Calculated properties

compound & system & functional & remark & result \\
\hline
oxygen vacancy in amorphous mixed Ga–Zn oxide, metal ratio Ga:Zn = 1:5 & 150-atom supercell, sample 6 & DFT (r2SCAN) & a learned potential made the glass; not checked against measurements; corrected for the glass's own relaxation & long-range Em from the lowest-energy site in the +2 charge state 1.57 eV \\
H interstitial in amorphous In-Sn-Zn-O (In:Sn:Zn = 1:1:1) & 150-atom supercell, sample 6 & hybrid DFT (HSE06) & a learned potential made the glass; the activation energy is too high, to judge by measurements on In-Ga-Zn oxides & long-range Em from the lowest-energy site in the +1 charge state 1.48 eV \\